DFT results

1. NbTi3H8 (Pm-3m): DFT-PBE (remark: doubtful: it includes the strain energy of another functional's geometry) energy of mixing from TiH2 and NbH2 in the Fm-3m structure 0.849 meV/atom